First-principles data

surface-bound CH3Br on silicon-terminated tetragonal WSi2(112) by r²SCAN+rVV10//rev-vdW-DF2 (remark: the same calculation in rev-vdW-DF2 missed its lab check on binding energies) => adsorption free energy in the harmonic approximation at 200 °C and 10 Pa 0.57 eV, adsorption free energy in the harmonic approximation at 300 °C and 10 Pa 0.77 eV, adsorption free energy in the harmonic approximation at 400 °C and 10 Pa 0.98 eV
β-Si3N4(0001) (OH: 6.0 nm⁻², NH: 6.0 nm⁻²), etch step (*N)2(*NH)Si(OH) + HF(g) → (*N)2SiF(OH)···*NH2 (HF adding across the Si-N back bond (to *NH)), 1.50 nm² supercell by rev-vdW-DF2//r²SCAN+rVV10 (remark: not checked against measurements; the surface is metastable, as it has a lower form) => E_ads of the reactant (negative if bound) -0.54 eV, energy of reaction (infinitely separated reactants to product) 0.37 eV
CdPt in P4/mmm by HSE06 (remark: not checked against measurements) => specific Sharvin conductance, (001) plane 0.774 ×10¹⁵ S/m², specific Sharvin conductance, (100) plane 0.613 ×10¹⁵ S/m², specific Sharvin conductance, (110) plane 0.548 ×10¹⁵ S/m², specific Sharvin conductance, (101) plane 0.638 ×10¹⁵ S/m², specific Sharvin conductance, (111) plane 0.602 ×10¹⁵ S/m², ballistic conductance per area, mean over all planes 0.633 ×10¹⁵ S/m²
borophosphosilicate glass with three B and two P to 14 Si (modelled as Si28B6P4O75), reaction B-O + HF → B-F + H-O of one molecule with one B-O bond, at one 1.36 Å bond picked for a low transition state, with the attacked B bonded to 3 O, and the leaving O to 1 B and 1 Si at an angle of 139° to the bond by PBE0-D3(BJ) on r²SCAN+rVV10 geometries (remark: the glass is a bond-switching model) => calculated band gap at Γ of the host cell before the molecule is added 7.81 eV, calculated Γ–Γ gap of the periodic cell at the reactant-complex geometry 7.80 eV
alpha-quartz silica in P3221, Ag-for-Si substitution, most favourable atomic arrangement for each defect charge by HSEsol (remark: depends on the cell's size; not checked against measurements) => pressure derivative of the (-1/-2) level position above the valence-band maximum -69 meV/GPa, shift per unit pressure of the (-1/-2) trap depth measured from the conduction band edge, EC − ET 173 meV/GPa
a-In-Ga-O (In:Ga = 1:5) containing an O_i defect, mean across sites by DD-PBE0 (remark: a learned potential made the glass; not checked against measurements, and a related check on crystals missed) => (2−/0) level's depth below the conduction band minimum 1.85 eV, (2−/0) level relative to the valence band maximum 2.46 eV
P solute at the bcc Mo Σ3 (110) twist boundary, substitutional at Mo site, 4.75 solute atoms/nm² by r²SCAN (remark: the solute changed the boundary's structure) => minimum P-Mo distance 2.60 angstrom, minimum P-P distance 2.73 angstrom, QTAIM (Bader) atomic charge of the P solute -0.84 e, expansion normal to the boundary relative to the clean boundary -0.15 angstrom
amorphous Ga2O3, 14 O atoms (those within 4 Å of the defect) at interstitial H (charge -1; as H on metal; nearest metals Ga at 1.5 Å, Ga at 2.9 Å, Ga at 2.9 Å, Ga at 3.0 Å and Ga at 3.0 Å) by r²SCAN (remark: not checked against measurements; a learned potential made the glass; usually not the lowest form at this charge; includes a lasting rearrangement of the glass; without the cell's charged background, about 0.2 eV higher per unit of positive charge) => average initial-state O 1s core-level binding energy shift relative to the same atoms in the defect-free structure 0.13 eV
step in which adsorbed CH2C(O)CHC(CH)O and adsorbed O react to give adsorbed CH2C(O)CHC(C)O and adsorbed OH on Co(0001) by rev-vdW-DF2 (remark: this method missed its lab check) => barrier height from the separately adsorbed reactants 1.44 eV
diamond cubic Si in Fd-3m, interstitial Os, charge 0, spin 1, about Td symmetry, nucleus: Si with 4 Si at 2.35 to 2.39 Å and 1 Os at 2.71 Å, 2.71 Å from the atom with the most spin, mean of 6 alike by HSE06 => ∫(ρ↑ − ρ↓) dV over the atom's Voronoi cell 0.010 electrons, spin-up minus spin-down s occupation in the atom's PAW sphere -0.002 electrons, site-projected net spin of p character (PAW sphere) -0.010 electrons, d-projected spin magnetization within the atom's PAW sphere 0.008 electrons
indium gallium zinc oxide in R3m, Y-for-Ga substitution, ordered structure, neutral defects, concentration 1 × 10²⁰ cm⁻³, directionally averaged by PBEsol (partly with r²SCAN force constants) + T-matrix and Boltzmann transport (remark: the same calculation in r2SCAN missed its lab check; the real, disordered material conducts heat much less well) => lattice contribution to the thermal conductivity at 200 K 35.3 W/(m·K), lattice contribution to the thermal conductivity at 400 K 15.0 W/(m·K), lattice contribution to the thermal conductivity at 600 K 9.53 W/(m·K)
CF4* → CF3* + F* on Ir(111) by RPBE//rev-vdW-DF2 (remark: not checked against measurements) => reaction energy for separately adsorbed reactants and products 0.33 eV
clean Si(001)-2x1, one subsurface As just under the site, reaction Si2H6(g) → Si2H5* + H* (dissociative adsorption) at the two atoms of one dimer (bare Si and bare Si), surface cell area 2.36 nm² by HSE06-D3(BJ)//r²SCAN+rVV10 (remark: not checked against measurements; its electronic state is in doubt) => reactant adsorption energy (negative if bound) -0.76 eV, E_rxn (product vs. separated reactants) -2.49 eV
gas-phase dissociative ionization e⁻ + InMe(NH2) → InMe⁺ + NH2 + 2 e⁻ by r²SCAN-D4//ωB97X-D3(BJ) (remark: not checked against measurements) => 0 K thermochemical limit for the reaction 8.93 eV
SiH2Cl2(ads) → SiH2Cl(ads) + Cl(ads) on TiSi2(111) (C54 phase, Si termination, Ti precoverage 17.6 nm⁻²), 1.36 nm² surface supercell by RPBE//rev-vdW-DF2 (remark: the program warned about an electronic state; no saddle, as the path falls straight to the products; a reactant or product has no intact minimum; further bonds break past the saddle) => highest energy on the proposed pathway, relative to the vapour-phase reactant -0.04 eV
amorphous 3:1:2 indium-gallium-zinc oxide, In atom (with a share of the trapped electrons; neighbours O at 2.10, 2.12, 2.29 and 2.55 Å; nearest metal In at 2.84 Å; 2.72 Å from the defect) at interstitial H (charge -1; as a hydroxyl; nearest metals Ga at 2.4 Å, In at 2.6 Å, Zn at 2.7 Å, In at 2.7 Å and In at 2.9 Å) by r²SCAN (remark: such values missed their lab check, which had only other elements; a learned potential made the glass; metals trap two of the electrons, and in HSE06 such forms are almost never as stable as charge +1; includes a lasting rearrangement of the glass) => quadrupole coupling constant C_Q of ¹¹⁵In 316 MHz, quadrupolar asymmetry parameter ηQ 0.63